Calculated properties

crystal & system & method & remark & result \\
\hline
transfer of CH$_3$ from adsorbed Si(CH$_3$)$_3$(OC(CH$_3$)(CHC(CH$_3$)(O))) to the Ni(111) surface to leave adsorbed Si(CH$_3$)$_2$(OC(CH$_3$)(CHC(CH$_3$)(O))) & - & r2SCAN+rVV10//rev-vdW-DF2 & the same calculation in rev-vdW-DF2 missed its lab check & barrier height from the adsorbed reactant to the transition state 1.12 eV; energy of the activated complex relative to the reactant in the gas phase -1.37 eV \\
Rh(CH$_2$CHCH$_2$)(CO)$_2$* → Rh(CO)$_2$* + CH$_2$CHCH$_2$* on CO-precovered Rh(211) (7.5 CO/nm²) & 1.07 nm² cell & RPBE//rev-vdW-DF2 & the layer rearranges into a higher form than its reference, and a lower one may exist; the reactant is unbound in this method, so this means little & barrier height from the adsorbed reactant to the transition state 0.71 eV \\
the reaction CH3OH* → CH2OH* + H* on Ru(10-15) precovered with 1.2 dmbd per nm² & 1.69 nm² cell, dmbd: 2,3-dimethylbutadiene & r2SCAN+rVV10//rev-vdW-DF2 & the same calculation in rev-vdW-DF2 missed its lab check on clean surfaces' barriers & barrier height from the adsorbed reactant to the transition state 0.33 eV; reverse barrier height, E$_b$,rev, from products at infinite separation on the surface 0.95 eV \\
the reaction Al(MeCp)I* → AlI* + (MeCp)* on Al-terminated D023-ZrAl3(110) & - & optB88-vdW//rev-vdW-DF2 & the same calculation in rev-vdW-DF2 missed its lab check & barrier height from the adsorbed reactant to the transition state 0.43 eV \\
the reaction Si2H6* → SiH3SiH2* + H* on Co/Si-terminated CoSi(100) precovered with 1.9 (Cp) per nm² & 1.56 nm² cell & r2SCAN+rVV10//rev-vdW-DF2 & the same calculation in rev-vdW-DF2 missed its lab check on clean surfaces' barriers; it may split as it lands; the slab's lower magnetic state isn't used & barrier height from the adsorbed reactant to the transition state 0.18 eV \\
the reaction SiCl2F2* → SiClF2* + Cl* on Co/Si-terminated CoSi2(110) & - & rev-vdW-DF2 & this method missed its lab check & barrier height from the adsorbed reactant to the transition state 0.55 eV; energy of the activated complex relative to the reactant in the gas phase 0.21 eV \\
Hf(NH)Br$_3$* → HfBr$_3$* + NH* on Hf/N-terminated HfN(100) & - & RPBE//rev-vdW-DF2 & only an estimate, as no saddle converged & barrier height from the adsorbed reactant to the transition state 2.44 eV \\
the reaction AlH3(N(CH3)3)* → AlH3* + N(CH3)3* on Al-terminated Al3Ti(110) precovered with 17.1 Al per nm² & 1.4 nm² cell & optB88-vdW//rev-vdW-DF2 & the same calculation in rev-vdW-DF2 missed its lab check on clean surfaces' barriers & barrier height from the adsorbed reactant to the transition state 0.75 eV; energy of the activated complex relative to the reactant in the gas phase -0.11 eV; coverage-induced shift of the transition-state energy from its clean-surface value, both relative to the gas phase 0.73 eV \\
the reaction cyclo[CCHCHCHCH]* → CHCHCHCHC* on Al/Cu-terminated η2-CuAl(001) (axes b < c < a) & - & RPBE//rev-vdW-DF2 & - & barrier height from the adsorbed reactant to the transition state 2.61 eV \\
NH$_3$* → NH$_2$* + H* on Ir(111) precovered with 7.8 Cl/nm² & 1.03 nm² cell & rev-vdW-DF2 & this method missed its lab check on clean surfaces' barriers; the layer rearranges into a higher form than its reference, and a lower one may exist; the search may have missed a lower arrangement of the layer & barrier height from the adsorbed reactant to the transition state 2.00 eV; reverse barrier height, E$_b$,rev, from products at infinite separation on the surface 0.56 eV; energy of the activated complex relative to the reactant in the gas phase 0.42 eV; coverage-induced shift of the transition-state energy from its clean-surface value, both relative to the gas phase 0.40 eV \\
MoO$_2$I$_2$* → MoOI$_2$* + O* on Mo(110) precovered with 14.3 Zn/nm² & 1.12 nm² cell & rev-vdW-DF2 & this method missed its lab check on clean surfaces' barriers; an adsorbed state may be short-lived; it may split as it lands; DFT didn't follow the whole path & barrier height from the adsorbed reactant to the transition state 1.24 eV \\
reaction Ni(dmap)2* → Ni(CH3N(CH3)CH2C(CH3)O)(dmap)* + H* on Al-terminated Ni2Al3(10-11) & dmap: 1-dimethylamino-2-propoxide & r2SCAN+rVV10//rev-vdW-DF2 & the same calculation in rev-vdW-DF2 missed its lab check & barrier height from the adsorbed reactant to the transition state 1.42 eV; energy of the activated complex relative to the reactant in the gas phase -4.08 eV \\